First-principles data

| Compound | System | Method | Remark | sum of the infrared intensities of their stretching vibrations after the step, for light polarized along the surface normal [km/mol] |
|---|---|---|---|---|
| amorphous SiO2 with 4.1 OH per nm² | those unreacted O-H bonds that were held in place (3 per cell) around the step O-SiHCl2* + H2O → O-SiHCl(OH)* + HCl (earlier: SiHCl3 binds at O-H and loses Cl as HCl), 1.5 nm² cell | finite-field PBEsol | not checked against measurements; one small patch, and a learned potential made the glass; the product may have lower forms; each bond is taken as a local mode | 107 |